First-principles data

At the GFN1-xTB (tight binding) level, trigonal TaNb₃S₄Se₄ (P3m1) ((0001) biaxial strain, ε = +2.4%) (remark: doubtful: the average over energy may be far from the value at the Fermi level itself, and can even change the other way) shows a DOS near EF (about ±0.4 eV) of 0.961 states/eV per atom.
According to r²SCAN, triclinic TaNb₂WO₈ (P1̄) (uniaxially strained by -2% along [010]) has a DOS near EF (about ±0.4 eV) of 0.398 states/eV per atom, a ΔE vs. the undeformed cell of 4.723 meV per atom and an applied uniaxial stress (σ > 0 for tension) of -6.997 GPa.
According to GGA-PBEsol, tetragonal Cr₃MoO₁₂ (P4mm) has a DOS near EF (about ±0.4 eV) of 0.180 states/eV per atom.
At the DFT-LDA level, orthorhombic MnB₄ (manganese tetraboride) (Immm) (non-spin-polarized) shows a DOS near EF (about ±0.4 eV) of 0.308 states/eV per atom.
At the r²SCAN level, HfZr3N4 (C2/m) (+2.4% uniaxial strain along [100]) shows a DOS near EF (about ±0.4 eV) of 0.310 states/eV per atom.
At the r2SCAN+rVV10 level, monoclinic WSnS₄ (P2/m) shows a DOS near EF (about ±0.4 eV) of 0.333 states/eV per atom.
According to GGA-PBE, hexagonal SnSb (tin antimonide) (P6̄m2) has a DOS near EF (about ±0.4 eV) of 0.540 states/eV per atom.
At the GGA-PBEsol level, rhombohedral Au₂CuSn₃ (R3̄c) (at a pressure of 4.5 GPa) (remark: doubtful: the average over energy may be far from the value at the Fermi level itself, and can even change the other way) shows a DOS near EF (about ±0.4 eV) of 0.332 states/eV per atom.
At the WC level, orthorhombic WMoSi₄ (Cmme) shows a DOS near EF (about ±0.4 eV) of 0.118 states/eV per atom.
According to GGA-PBE, Te2SeO9 (P-3m1) (at 16 GPa) (remark: doubtful) has a DOS near EF (about ±0.4 eV) of 0.230 states/eV per atom.
At the GGA-PBE level, trigonal Ti₃W₃Al₂C₄ (P3̄m1) ((101̄0) biaxial strain, ε = -2.25%) shows a DOS near EF (about ±0.4 eV) of 0.341 states/eV per atom, a ΔE vs. the undeformed cell of 17.43 meV per atom and a mean biaxial stress (tension positive) of -10.44 GPa.
At the DFT-LDA level, monoclinic Hf₃Zr₄N₇ (C2/m) ((100) biaxial strain, ε = +1%) shows a DOS near EF (about ±0.4 eV) of 0.305 states/eV per atom, a ΔE vs. the undeformed cell of 3.597 meV per atom and a mean biaxial stress (tension positive) of 4.962 GPa.